First-principles data

CuAu14Sb [Amm2] was studied in r2SCAN, where its states at the Fermi level equals 0.33 per eV per atom.

MnNi2Cu [P4/mmm] was studied in r2SCAN, where its states at the Fermi level equals 0.46 per eV per atom.

Mg₂Cu₅Ga₄ [Fmmm] was studied in r2SCAN, where its states at the Fermi level equals 0.27 per eV per atom.

CaNi₄Ir [Cmmm] was studied in r2SCAN, where its states at the Fermi level equals 0.97 per eV per atom.